First-principles data

InGaZnO$_{4}$ (amorphous, low density, 5.24 g/cm³), Ga atom (bonded to 3 O and 1 H; to 4 O without the defect; 1.84 Å from the defect) at an O vacancy holding one H (charge -1; as H on metal; the missing O was bonded to 2 Ga and 1 Zn; nearest metals Ga at 1.8 Å, Ga at 1.9 Å, Zn at 2.4 Å, Zn at 3.1 Å and Zn at 3.3 Å) / LAK on r²SCAN geometries (remark: such values missed their lab check; a learned potential made the glass; metals trap two of the electrons, and in HSE06 such forms are almost never as stable as charge +1) / ⁷¹Ga quadrupolar coupling constant C_Q 38.1 MHz
alpha-Al2O3 [R-3c], Cu on Al's site, charge -1, spin 1/2, about C1 symmetry, nucleus: O with 3 Al at 1.80 to 1.92 Å and 1 Cu at 2.16 Å, 2.16 Å from the atom with the most spin / PBEsol on HSE06 geometries / ¹⁷O A$_{iso}$ -7.71 MHz / oxygen-17 anisotropic hyperfine constant b, defined by A∥ = a + 2b -5.48 MHz / ¹⁷O NQCC 2.27 MHz / local spin population from Voronoi analysis 0.028 electrons
chlorinated rutile TiO2(110), with 2.6 terminal Cl and 2.6 bridging Cl per nm², surface O atom (bonded to 3 Ti; 2.4 Å below the surface's top heavy atom; one of 12 alike) / r²SCAN+rVV10 / minimum O–Ti bond length 1.95 Å / largest bonded O–Ti distance 1.99 Å
reactant complex of the gas-phase protolysis Ru(EtCp)(dmpd) + HCl → Ru(dmpd)Cl + EtCpH, singlet; EtCpH: 1-ethylcyclopentadiene, dmpd: 2,4-dimethylpentadienyl / PBE0-D3(BJ)//ωB97X-D3(BJ) (remark: not checked against measurements) / 298 K enthalpy referenced to the isolated reactants -34.5 kJ mol⁻¹
OH-terminated α-cristobalite SiO$_{2}$(101) with 4.9 single Si-OH groups per nm², band of the skeletal bend at C bonded to three C and N (mixed with the skeletal bend at Mo bonded to three N and O; rock of CH3 bonded to C; the 3rd highest in wavenumber of 3 such; 4 modes per cell) at the reacting site after the step O-H* + Mo(NtBu)2(NMe2)2 → O-Mo(NtBu)2(NMe2)* + HNMe2, cell area 1.6 nm² / r²SCAN+rVV10 (remark: the product may have lower forms; less sure, as it couples to atoms that were held) / relative contribution of the named vibration to the band 45 %
interstitial oxygen in an a-HfO$_{2}$ stack contacted on both sides by Ti$_{3}$AlC(001) electrodes, N = 7.2×10¹³ cm⁻², 1.8 Å from the electrode's outermost plane at interface 2 / r2SCAN meta-GGA (remark: one site in one model; not checked against measurements) / formation energy at the metal gate Fermi level, chemical potential from O$_{2}$ molecules -5.48 eV
Li$_{2}$PtIn [No. 216] / RPBE + Boltzmann transport with electron-phonon scattering (remark: the same calculation in r2SCAN missed its lab check on Hall coefficients for a constant mean free path) / initial slope dρ_H/dB of the ordinary Hall resistivity at 295 K (negative if electron-like) 0.993 ×10⁻¹⁰ m³/C / lattice-scattering-limited Hall mobility at 295 K 9.4 cm²/(V s)
indium gallium oxide (amorphous, 1 In per 1 Ga), O atom (bonded to 2 In and 1 Ga; 2.49 Å from the defect) at an O vacancy holding one H (charge +1; as H on metal; the missing O was bonded to 2 In and 2 Ga; nearest metals In at 2.2 Å, Ga at 2.4 Å, Ga at 2.4 Å, In at 2.8 Å and Ga at 3.4 Å) / r2SCAN meta-GGA (remark: such values missed their lab check; a learned potential made the glass) / ¹⁷O quadrupole coupling C_Q (eQV_zz/h) 5.33 MHz / asymmetry parameter η of the electric field gradient tensor 0.49
Ta at the symmetric (10$\bar{1}$3)[1$\bar{2}$10] tilt GB in Ru (hcp), substitutional at Ru site, 1.5 solute atoms/nm² / r²SCAN + Landauer transport (remark: this method missed its lab check on pure metals' clean boundaries; may not be converged) / increase in resistance-area product over the clean boundary 0.065 fΩ m² / AR 0.383 fΩ m² / electron reflection coefficient R (mean) 40.3 % / Landauer conductance divided by cross-sectional area 1.053 ×10¹⁵ S/m²
gas-phase dissociative ionization e⁻ + PO(OMe) → P(OMe)⁺ + O + 2 e⁻ / B2GP-PLYP-D3(BJ)//ωB97X-D3(BJ) (remark: not checked against measurements) / thermochemical threshold at 0 K 14.90 eV
gas-phase reaction AlCl3 → AlCl2 + Cl / PBE0-D3(BJ) / Al-L bond length in the reactant (L = leaving ligand, bound through Cl) 2.068 Å / Wiberg-Mayer bond order to the leaving group (total) 0.96 / relaxed stretching force constant of the bond being broken 283 N/m / net charge on the dissociating ligand in the undissociated reactant from Bader analysis -0.80 e / D$_{e}$ to unrelaxed fragments 475 kJ mol⁻¹
bare Mo(110) surface, Cl atom (bonded to 3 Mo of the surface; one of 2 alike) of reacted Cl2 (split into 2 × Cl (on Mo)), areal coverage of 0.89 per square nanometer / r²SCAN on r²SCAN+rVV10 geometries (remark: other products may be lower) / Bader effective charge of chlorine in the ground state -0.64 e / Bader charge of Cl with the core hole (hole charge included) -0.12 e / gain in QTAIM electron population of the adsorbate due to the core hole (exaggerates the charge transfer) 0.49
reaction cyclo[C(CH3)CH2CH2CHCH]* → MeCpH* + H* on Rh(211), MeCpH: 1-methylcyclopentadiene / RPBE//rev-vdW-DF2 (remark: not checked against measurements) / Δ$_{r}$E for separately adsorbed species -0.34 eV
Si(111) with every top Si atom bearing a single H, etch step (*Si)3SiF + H2O(g) → (*Si)2SiF(OH) + *SiH (H2O breaking the Si-Si back bond), 1.15 nm² surface cell / ωB97M-V//r²SCAN+rVV10 with a CCSD(T) cluster correction (remark: not checked against measurements) / E$_{ads}$ of the reactant prior to reaction (more negative = stronger binding) -0.20 eV / product energy with respect to the separated reactants -0.20 eV
gaseous Te(vinyl)Cl⁺, doublet, cation of: chloro(vinyl)tellurium / ωB97X-D3(BJ) / Te partial atomic charge (Hirshfeld) 0.73 e / Hirshfeld charge on the vinyl group 0.21 e / Cl partial atomic charge (Hirshfeld) 0.06 e / Hirshfeld spin population on the Te atom 0.70 / Hirshfeld ρ$_{spin}$(vinyl) 0.20 / Hirshfeld spin population on the Cl atom 0.10
fluorinated β-Ga$_{2}$O$_{3}$ (010) surface with an F coverage of 11.6 nm⁻², reaction Ga(C2H5)* + F* + C2H6(g) → Ga(C2H5)2* + HF(g) at a top Ga atom (originally bonded to 3 F and 2 O), 1.37 nm² surface cell / HSE06-D3(BJ)//r²SCAN+rVV10 (remark: not checked against measurements; a state may be metastable; the surface is metastable, as it has a lower form) / ΔE$_{uptake}$ of the ligand 1.90 eV
asymmetric 22.6° grain boundary (13 -11 3)/(7 13 -9) (Σ13) in fcc Ir / r2SCAN meta-GGA / largest interstitial void radius (void center to nearest nucleus) 2.28 Å
amorphous Ga-Zn oxide (Ga:Zn = 1:2), O atom (neighbours Ga at 1.86 Å (which has 4 O), Zn at 2.01 Å (3 O), Zn at 2.05 Å (4 O), Zn at 2.15 Å (4 O); 2.57 Å from the defect) at an O vacancy holding one H (charge -1; as H on metal; the missing O was bonded to 1 Ga and 3 Zn; nearest metals Zn at 1.5 Å, Zn at 1.6 Å, Zn at 1.8 Å, Zn at 2.0 Å and Zn at 3.3 Å) / HSE06 ΔSCF on r²SCAN geometries (remark: not checked against measurements; a learned potential made the glass; metals trap two of the electrons, and in HSE06 such forms are almost never as stable as charge +1; without the cell's charged background, about 0.2 eV higher per unit of positive charge) / O 1s core-level binding energy shift relative to the O average in the defect-free film 0.14 eV
iridium cluster (n = 4) on a bare MgO(100) substrate, unreacted with the surface / r²SCAN+rVV10 (remark: this method missed its lab check; the flat form isn't level) / energy of the heaped or upright form less the flat-lying form -0.97 eV
native oxide of molybdenum, modeled as amorphous MoO$_{3}$ with 4.1 OH per nm², tetrakis(tert-butoxo)hafnium adsorbed, at a gas pressure of 10 Pa, in a 1.46 nm² simulation cell / transition-state theory on ωB97M-V//r²SCAN+rVV10 (remark: not checked against measurements; one patch of a glass that a learned potential made) / log10 of the fractional coverage of physisorbed or chemisorbed intact molecules in equilibrium with the gas at 250 °C, not counting reactions -7.0
gaseous TaCl2⁺, triplet, cation of: tantalum dichloride / PBE0-D3(BJ)//ωB97X-D3(BJ) (remark: the singlet is spin-contaminated, so the true gap is probably about twice this) / singlet–triplet splitting ΔE$_{ST}$ (singlet minus triplet, no ZPE) 0.21 eV
Pca2_1 ZrO$_{2}$:Ge with 6.25% Ge on the cation sublattice and 3.12% uncompensated O vacancies on the O sublattice, cell relaxed to zero stress, single Zr$_{30}$Ge$_{2}$O$_{62}$ SQS, all units switched together through Pbcm, oxygen penetrating the cation planes / r²SCAN+rVV10 (remark: not checked against measurements) / transition-state energy for polarization switching, relative to the initial polar state 123.1 meV per formula unit / ΔE between final and initial polarization states, E$_{final}$ − E$_{initial}$, with dopants kept on their original sites -1.4 meV per formula unit / spontaneous polarization P$_{s}$ (half the switched charge along c) 71.7 μC/cm²
glassy Si$_{2}$N$_{2}$O, reaction Si-O + H2O → Si-OH + H-O of one molecule with one Si-O bond, site selected as typical, Si–O distance 1.61 Å, first shell of 3 O and 1 N for the attacked Si and 2 Si for the leaving O, Si–O–Si = 122° / PBE0-D3(BJ) on r²SCAN+rVV10 geometries (remark: a learned potential made the glass) / computed band gap at Γ of the host cell before the molecule is added 5.91 eV / computed Γ-point electronic gap of the cell in the initial state (molecule in place, not yet reacted) 6.00 eV
ScNiGe [Pnma], r2SCAN structure, axes b < a < c / DFT (PBEsol) / a-axis ρ₀λ figure of merit in the constant-mean-free-path approximation 18.9 ×10⁻¹⁶ Ω m² / ρλ along the b axis at constant λ 10.5 ×10⁻¹⁶ Ω m² / resistivity–mean free path product for transport along c, constant-λ approximation 29.5 ×10⁻¹⁶ Ω m² / ρ×λ figure of merit (constant mean free path, from the isotropic average of the conductivity tensor) 16.5 ×10⁻¹⁶ Ω m²